| formula | symmetry | system | method | result |
|---|---|---|---|---|
| intermetallic PdFePtNi | Pmmm | - | r2SCAN+rVV10 | DOS within ~0.2 eV of E_F 0.618 states/eV per atom; average electron speed at the Fermi level 3.763 10⁵ m/s; spin polarisation of the electronic states near the Fermi level -61.62 %; largest local magnetic moment (spin contribution) 3.456 μ_B |
| Mg3CO | Cmme | - | DFT-PBE | cell volume per atom 14.2 Å³/atom |
| zirconium cobalt nickel silicide (ZrCoNiSi₂) | I-4m2 | - | PET-OMat-S (machine-learned potential) | E_f -0.79 eV per atom |
| SnGeO₃ | C2/m | (001) in-plane biaxial strain of -1.5% | vdW-DF-cx | calculated energy band gap 0.62 eV |